DFT results

crystal; space group; method; remark; energy of mixing from PdCoO2 and PtCoO2 in the R-3m structure [meV/atom]
Pd₂PtCo₃O₆; C2/m; LDA+U; doubtful: it includes the strain energy of another functional's geometry; 1.953